Calculated properties

a-SiO₂ surface at a coverage of 4.1 OH/nm², band of the Si-O stretch of O bonded to Hf and Si (mixed with the Si-O stretch of OH bonded to Si; the lower in wavenumber of 2 such; 4 modes per cell) at the reacting site after the step O-H* + (O)2Hf(C5H5)(NMe2)* → (O)3Hf(C5H5)* + HNMe2 (earlier: HfCp(NMe2)3 binds at O-H and loses NMe2 as HNMe2, then the grafted group loses NMe2 as HNMe2 to another O-H), 1.5 nm² surface cell; rev-vdW-DF2 (remark: not checked against measurements; one small patch, and a learned potential made the glass; the product may have lower forms); IR intensity per cell from the dynamic dipole normal to the surface 94 km/mol